formula  case  method  remark  bond dissociation energy at 0 K [eV]
gas-phase dissociation PMe2(iPr) → PMe(iPr) + CH3  -  ωB97M-V//ωB97X-D3(BJ)  not checked against measurements  3.19
gas-phase dissociation Nb(O)Me3 → NbMe3 + O  -  CCSD(T)//ωB97X-D3(BJ)  not checked against measurements; some of this molecule's thresholds have a large triples correction  8.24
reaction AuCl(PF3)(g) → AuCl(g) + PF3(g)  -  ωB97M-V//ωB97X-D3(BJ)  not checked against measurements  2.19
gas-phase dissociation Ga(NMe2) → Ga + NMe2  -  ωB97M-V//ωB97X-D3(BJ)  not checked against measurements  3.06
reaction SnCl(NH2)(g) → SnCl(g) + NH2(g)  -  r2SCAN-D4//ωB97X-D3(BJ)  not checked against measurements  3.15
RhO → Rh + O (gas phase)  -  r2SCAN-D4//ωB97X-D3(BJ)  not checked against measurements; a ground state's spin is unsure; an atom's spin-orbit lowering may be too small  4.41
dissociation of CH2(SiH3)2 into SiH3CH2SiH2 and H in the gas phase  parent molecule: 1,3-disilapropane  ωB97M-V//ωB97X-D3(BJ)  not checked against measurements  3.93
dissociation of WCl3Br into WCl3 and Br in the gas phase  -  B2GP-PLYP-D3(BJ)//ωB97X-D3(BJ)  not checked against measurements  3.37
gas-phase dissociation GaMe2(OCH2CF3) → GaMe(OCH2CF3) + CH3  -  B2GP-PLYP-D3(BJ)//ωB97X-D3(BJ)  not checked against measurements  3.18
gas-phase dissociation In(O)Me → InO + CH3  -  ωB97M-V//ωB97X-D3(BJ)  not checked against measurements  2.15
the gas-phase dissociation AlH2Me → AlHMe + H  -  B2GP-PLYP-D3(BJ)//ωB97X-D3(BJ)  not checked against measurements  3.53
gas-phase dissociation SiH2(NMe2)2 → SiH(NMe2)2 + H  -  B2GP-PLYP-D3(BJ)//ωB97X-D3(BJ)  not checked against measurements  3.84
dissociation of HOCl into ClO and H in the gas phase  -  PBE0-D3(BJ)//ωB97X-D3(BJ)  not checked against measurements  3.81
gas-phase dissociation IrCp(NMe3) → IrCp + NMe3  -  B2GP-PLYP-D3(BJ)//ωB97X-D3(BJ)  not checked against measurements  1.92
the gas-phase dissociation SiMe3(NC4H8) → SiMe3 + NC4H8  ligand: pyrrolidino  PBE0-D3(BJ)//ωB97X-D3(BJ)  not checked against measurements  3.81
reaction AlCl2(PH3)(g) → AlCl2(g) + PH3(g)  -  B2GP-PLYP-D3(BJ)//ωB97X-D3(BJ)  not checked against measurements  0.55